compound  space group  system  functional  remark  result
OsInCa₂O₆  No. 14  (001) surface plane, outermost layer O, subsurface 2 Ca and, on the other side, outermost layer 2 O, subsurface InOs  r²SCAN  -  mean specific surface energy 1.39 J/m2; filled surface-state position with respect to the VB maximum 0.30 eV; mean direction-averaged surface stress (tensile positive) 0.9 N/m
ordered Cd₀.₅Zn₀.₅Se  No. 160  aluminum on the zinc site (Al_Zn), growth conditions most conducive to defect formation  r2SCAN+rVV10 with HSE06 band edges  -  E_form at the VBM (q = +1) -1.18 eV; E_form at the VBM (q = 0) 0.53 eV
Bi₂Ba₅O₁₀  No. 9  (010) surface plane, outermost layer Ba₂O₂, subsurface O  r²SCAN  -  surface energy σ 0.72 J/m2
AgGaSSe  No. 122  random-alloy phase  r²SCAN  -  alloy mixing energy E_mix 5.0 meV per atom; Ω (regular solution model) 0.040 eV per shared site; crystallographic density D_x 5.18 g/cm^3; relative volume deviation from Vegard's law -0.2 %
Gd₂(C₃H₂O₆)₃·6H₂O  No. 155  (01-12) surface plane, outermost layer O (out of HO), subsurface H (out of HO) and CHO, from the bulk band edges  r2SCAN+rVV10  -  VBM depth below vacuum 7.04 eV
PdSeO₄  No. 15  (110) surface plane, outermost layer a half-occupied layer of Pd, subsurface 2 O  r²SCAN  -  unoccupied surface-state position below the conduction band edge 0.57 eV; azimuthally averaged tensile surface stress 0.1 N/m
SrSiO3  P-1  interstitial Sr  r2SCAN with HSE06 band edges  further charges may be stable  double donor level (2+/+) above E_v 4.73 eV; double donor level (2+/+) below E_c 1.46 eV; donor level (+/0) above E_v 5.71 eV; donor ionization energy (+/0) 0.48 eV
SnSr₆O₈  No. 225  dysprosium on the strontium site (Dy_Sr)  r2SCAN with HSE06 band edges  further charges may be stable  number of unpaired electrons outside 4f shells in charge state +1 0.00; number of unpaired electrons outside 4f shells in charge state 0 1